First-principles data

CdTe$_2$Zn(1 1 0) [I$\bar{4}$2d], 6.7 Å film
functional: DFT-PBEsol
EA: 3.69 eV

GePd$_2$Si(0 1 0) [Pmc2$_1$], 12.3 Å film
functional: DFT-r2SCAN
E$_{surf}$: 1.62 J/m^2

Ta2WMoP4 [Amm2], neutral Ta vacancy (site 1 of 2), 24-atom cell
functional: PW91
mean density of states in a window of roughly ±0.4 eV centred on E$_F$: 0.373 states/eV per atom

L12 Fe$_3$Ga(1 1 1), 4.2 Å film
functional: PET-OMat-S (machine-learned potential)
E$_{surf}$: 1.78 J/m^2

TiSi [Cmmm]
functional: r2SCAN+rVV10
volume per atom: 14.3 Å^3/atom

Cd5Zn5S2Te8 [P1], neutral Zn interstitial, 40-atom cell, from the pure elements
functional: DFT (LDA)
ΔE$_f$: 1.28 eV

GaBP2 [R3m], Zn substituting for B, under +1.6% of biaxial strain in the (0001) plane ({111} on the underlying cubic axes), 25% Zn
functional: DFT-PBE
a-axis lattice constant: 3.602 angstrom
cell length c: 18.00 angstrom
average of the 4 shortest interatomic distances from the doping site: 2.290 angstrom
relative change in volume per atom: 1.998 %

Cl$_2$LiNa [R$\bar{3}$m]
functional: PBE+D3(BJ)
calculated band gap: 5.58 eV

GaIn$_3$Se$_3$Te [P3m1], Ge$_{Ga}$ defect (site 2 of 2), 25% Ge
functional: PBE+D3(BJ)
a-axis lattice constant: 4.067 angstrom
cell length c: 33.32 angstrom
average of the 4 shortest interatomic distances from the doping site: 2.574 angstrom
relative change in volume per atom: 0.742 %

Ga$_3$O$_6$Ti [R3]
functional: optB88-vdW
calculated band gap: 0.00 eV

PtSi$_2$Zr(1 0 0) [Pmn2$_1$], 4.1 Å film
functional: DFT-PBE
E$_{surf}$: 1.23 J/m^2

AlNaSi [P4/nmm]
functional: MACE-MPA-0 (machine-learned potential)
ΔH$_f$: -0.10 eV atom⁻¹

GaAl2P3 [Cc], (010) surface, 11.7 Å film
functional: HSE06@PBE
E$_{vac}$ − E$_{VBM}$: 6.07 eV

Li$_2$Mg(1 0 0) [Cmcm], 12.2 Å film
functional: DFT-PBE
vacuum work function: 3.40 eV

GeO$_4$Si(1 1 0) [C222$_1$], 10.0 Å film
functional: DFT-PBEsol
calculated E$_g$^dir: 3.707 eV

AgCuIn$_4$(1 0 0) [I422], 13.5 Å film
functional: AM05
remark: doubtful: it includes the strain energy of another functional's geometry
E$_{surf}$: 0.72 J/m^2

AlGaNP(11$\bar{2}$0) [P3m1], 5.3 Å film
functional: LAK
EA: 4.13 eV

Cu$_3$Ni(1 1 1) [Pm$\bar{3}$m], 6.1 Å film
functional: DFT-PBE
vacuum work function: 4.96 eV

Al$_2$As$_2$InSb(0 1 0) [Imm2], 8.5 Å film
functional: DFT-PBEsol
EA: 4.20 eV

4Hc-tantalum diselenide, ultrathin sheet, 2 layers
functional: PBE+D3(BJ)
calculated band gap: 0.00 eV
measured: bulk TaSe2 (2H, P63/mmc): band gap = 0 eV (a metal, no gap)

In2TeSe [P63mc]
functional: PBEsol+D3
K$_0$: 32 GPa

GaIn$_3$S$_2$Se$_2$ [P3m1], As$_{S}$ defect (site 2 of 2), 1 in 8
functional: PBE0
calculated largest spacing between adjacent energy levels near the Fermi level: 0.833 eV
calculated energy separation between the highest filled and lowest empty states: 0.000 eV

As$_3$Hf$_2$Si [P$\bar{4}$m2]
functional: DFT-r2SCAN
a-axis lattice constant: 3.643 angstrom
cell length c: 8.160 angstrom

AuCuO [Cmme], V$_{Cu}^{0}$ defect, 24-atom cell, from the pure elements
functional: MACE-MPA-0 (machine-learned potential)
remark: doubtful: it relaxed to a cell whose proportions differ from the given one's by over 8%
ΔE$_f$: 0.20 eV